{"compound": "C₂₄H₃₀Fe₄O₁₄", "space_group": "P1̄, No. 2", "method": "r2SCAN+rVV10", "minimum hydrogen–carbon bond distance d_min [Å]": 1.09, "minimum carbon–oxygen bond distance d_min [Å]": 1.24, "minimum iron–oxygen bond distance d_min [Å]": 1.96}
{"compound": "SrNiAl₉", "space_group": "P6₃/mmc, No. 194", "method": "DFT (r2SCAN)", "minimum nickel–aluminum bond distance d_min [Å]": 2.47, "minimum strontium–aluminum bond distance d_min [Å]": 3.35}
{"compound": "Pd₂RhTe₆", "space_group": "C2/m, No. 12", "method": "r2SCAN+rVV10", "minimum rhodium–tellurium bond distance d_min [Å]": 2.66, "minimum palladium–tellurium bond distance d_min [Å]": 2.69}
{"compound": "V₂FePt₂", "space_group": "C2/m, No. 12", "method": "DFT (r2SCAN)", "minimum vanadium–platinum bond distance d_min [Å]": 2.63, "minimum vanadium–iron bond distance d_min [Å]": 2.66}